Simulation summary

r²SCAN predicts that MgAg2SnSe4 (P-42m) (-1.5% uniaxial strain along [001]) (remark: without LO-TO splitting) has an ω_max(Γ) of 283 cm^-1. PBEsol predicts that HfTiNbCu (P4mm) (remark: without LO-TO splitting) has an ω_max(Γ) of 245 cm^-1. PBEsol predicts that VCdInBr6 (P312) (remark: without LO-TO splitting) has an ω_max(Γ) of 241 cm^-1. HSE06 gives AgLaBaS3 (Cmcm) ([001] axis strained uniaxially by +1.5%) (remark: without LO-TO splitting) an ω_max(Γ) of 267 cm^-1. EAM (force field) predicts that PtTiZr (P4/nmm) (remark: without LO-TO splitting) has an ω_max(Γ) of 238 cm^-1. SevenNet-0 (machine-learned potential) predicts that AlZnSc2 (Pmma) (remark: without LO-TO splitting) has an ω_max(Γ) of 238 cm^-1. rVV10 gives W2TiO8 (P-3m1) (remark: without LO-TO splitting) an ω_max(Γ) of 1011 cm^-1. PET-OMAD-S (machine-learned potential) gives Li2GeMoN4 (I-4) (+2% equibiaxial strain in (001)) (remark: without LO-TO splitting) an ω_max(Γ) of 904 cm^-1. r²SCAN gives BaHBrCl (Pm) (remark: without LO-TO splitting) an ω_max(Γ) of 4381 cm^-1. PET-OMAD-S (machine-learned potential) predicts that V4CrFe (P4/mmm) (-1% biaxial strain in the (001) plane) (remark: without LO-TO splitting) has an ω_max(Γ) of 333 cm^-1. HISS predicts that V2NiSi2 (Immm) (remark: without LO-TO splitting) has an ω_max(Γ) of 569 cm^-1. PBEsol gives Sn4Ni (I4/mmm) (-1.2% equibiaxial strain in (001)) (remark: without LO-TO splitting) an ω_max(Γ) of 183 cm^-1. PBEsol predicts that Ga2Al2YN5 (R3m) (with the lattice vectors of ScAl2Ga2N5) (remark: without LO-TO splitting) has an ω_max(Γ) of 817 cm^-1. MACE-MPA-0 (machine-learned potential) gives Mo3NbTa (R3m) (remark: without LO-TO splitting) an ω_max(Γ) of 230 cm^-1. r²SCAN predicts that AlTlPAs (Cc) (remark: without LO-TO splitting) has an ω_max(Γ) of 433 cm^-1. r²SCAN predicts that CdMg3S4 (P-43m) ([001] axis strained uniaxially by -2.25%) (remark: without LO-TO splitting) has an ω_max(Γ) of 347 cm^-1. PBEsol predicts that CdZnCuTi (Pmmm) (with the lattice vectors of TiCuZnAl) (remark: without LO-TO splitting) has an ω_max(Γ) of 305 cm^-1. HSE12s predicts that GaSrBaGe (Amm2) (remark: without LO-TO splitting) has an ω_max(Γ) of 179 cm^-1. PET-MAD-S 1.6 (machine-learned potential) gives CsBa2O6At (R-3) (on the lattice of RbBa2O6At) (remark: without LO-TO splitting) an ω_max(Γ) of 657 cm^-1. MACE-MPA-0+D3(BJ) (machine-learned potential) gives Ge3Ga3Sb3SeS2 (P31m) ([11-20] axis strained uniaxially by -2%) (remark: without LO-TO splitting) an ω_max(Γ) of 248 cm^-1. rVV10 predicts that Te4Sb3AsCl4 (Cm) (-3% biaxial strain in the (001) plane) (remark: without LO-TO splitting) has an ω_max(Γ) of 202 cm^-1. MACE-MPA-0 (machine-learned potential) predicts that Nb3TaAs4O4 (Cm) (remark: without LO-TO splitting) has an ω_max(Γ) of 634 cm^-1. PBEsol predicts that NiIrMo2 (I4/mmm) (remark: without LO-TO splitting) has an ω_max(Γ) of 226 cm^-1. vdW-DF-C09 predicts that PbSnHg2P4 (I-4) (remark: without LO-TO splitting) has an ω_max(Γ) of 331 cm^-1.